Calculated properties

| Compound | Method | Internuclear separation of the reacting Ga–F bond in the first reactant [angstrom] | MBO(Ga–F) for the reacting bond in the first reactant | q(Ga) (Hirshfeld, reactant 1) [e] | Bond distance d(H–N) (reactant 2, reacting bond) [angstrom] | MBO(H–N) for the reacting bond in the second reactant |
|---|---|---|---|---|---|---|
| the gas-phase protolysis GaF3 + (CH3)2NNH2 → Ga(CH3N(CH3)NH)F2 + HF | ωB97X-D3(BJ) | 1.73 | 1.06 | 0.83 | 1.01 | 0.99 |